{"formula": "single Au adatom on 1.5% biaxially tensile-strained Cu(110)", "xc": "transition-state theory on RPBE with r²SCAN+rVV10's prefactor", "remark": "not checked against measurements", "single-path hopping rate in the most favourable direction at 25 °C [s⁻¹]": 4.5e+06, "single-path hopping rate in the most favourable direction at 100 °C [s⁻¹]": 5.7e+07, "single-path hopping rate in the most favourable direction at 250 °C [s⁻¹]": 1e+09, "single-path hopping rate in the most favourable direction at 400 °C [s⁻¹]": 5.2e+09}